## P substituting for Al at the (211) twin boundary in θ-CuAl2, solute coverage 1.36 atoms/nm²
RPBE results
remark: not checked against measurements; may include another fault beside the boundary
minimum E_seg with respect to an equivalent bulk CuAl2 site (negative if bound): -0.29 eV